Simulation summary

wurtzite GaN in P63mc, F on N's site next to Zn on Ga's site, charge 0, spin 1/2, about C1 symmetry, nucleus: Ga with 4 N at 1.94 to 1.95 Å, 3.15 Å from the atom with the most spin; DD-PBE0 on HSE06 geometries (remark: this charge is never the stable one); ⁶⁹Ga quadrupole coupling constant: 2.35 MHz; Voronoi spin population of the atom: 0.010 electrons
beta-Ga$_2$O$_3$ in C2/m, pair made of carbon replacing oxygen and iron replacing gallium (CO–FeGa), charge +3, spin 2, on the Ga site with 6 O at a mean 2.00 Å and the O site with 3 Ga at a mean 1.87 Å, about Cs symmetry, nucleus: Ga with 3 O at 1.82 to 1.91 Å, 2.64 Å from the atom with the most spin, mean of 2 alike; DD-PBE0 on HSE06 geometries; ⁶⁹Ga quadrupole coupling constant: -24.1 MHz; Voronoi spin population of the atom: 0.008 electrons